Calculated properties

Q: What does r²SCAN+D3(BJ)-ATM give for tetragonal potassium zinc chloride (K₂ZnCl₄) (I4/mmm)?
A: The ΔEf is -1.91 eV/atom.